P63/mmc Re(0001) on P-3m1 Ho2O2Se(0001) | r2SCAN+rVV10 with HSE06 band edges (remark: this method failed a lab check: a barrier's change between two metals on one substrate; 4f levels left out) | electron barrier 1.44 eV | hole barrier 1.52 eV
rhombohedral ZnPdF₆(01-12) on top of trirutile Bi₂MgO₆(101) | r2SCAN+rVV10 | work of separation 0.955 J/m² | shortest distance across 1.89 Å | interface dipole 1.40 eV